crystal; space group; observed; method; result
SrFeBP2O10H2; No. 15; -; DFT-HSE06; "electronic permittivity 2.92; refractive index 1.71; birefringence 0.039; reflectance below the gap 0.069; electronic polarisability 16.8 Å³ per formula unit"
BaCdO2; Pnma; -; DFT-r2SCAN; "electronic permittivity 4.65; ionic permittivity 12.8; refractive index 2.16; birefringence 0.023; reflectance below the gap 0.134; electronic polarisability 8.87 Å³ per formula unit"
CoSrF4; No. 88; CoSrF4 (phase not stated): refractive index = 1.477 (at 589 nm, least principal value); r2SCAN+U and HSE06; "electronic permittivity 2.20; ionic permittivity 9.08; refractive index 1.48; birefringence 0.002; reflectance below the gap 0.038; electronic polarisability 5.87 Å³ per formula unit"
hexagonal Ga2S3; No. 169; "Ga2S3 (β, monoclinic, Cc): size of the birefringence = 0.0239 (single crystal); Ga2S3 (γ, F-43m): electronic permittivity = 5.8 (298 K, infrared reflectivity)"; DFT-HSE06; "electronic permittivity 5.23; refractive index 2.29; birefringence 0.033; reflectance below the gap 0.153; electronic polarisability 15.3 Å³ per formula unit"
Gd3CdAlS7; P63; -; r2SCAN and HSE06; "electronic permittivity 6.27; ionic permittivity 10.4; refractive index 2.50; birefringence 0.024; reflectance below the gap 0.184; electronic polarisability 39.7 Å³ per formula unit"
TiRu2Si; No. 225; -; DFT-HSE06; "electronic permittivity 20.9; refractive index 4.57; birefringence 0.000; reflectance below the gap 0.411; electronic polarisability 11.0 Å³ per formula unit"
MgBaP2O7; No. 14; -; DFT-r2SCAN; "electronic permittivity 2.61; ionic permittivity 4.73; refractive index 1.61; birefringence 0.020; reflectance below the gap 0.055; electronic polarisability 12.4 Å³ per formula unit"
YSb3O9; No. 63; -; DFT-r2SCAN; "electronic permittivity 3.89; ionic permittivity 10.3; refractive index 1.97; birefringence 0.045; reflectance below the gap 0.107; electronic polarisability 19.3 Å³ per formula unit"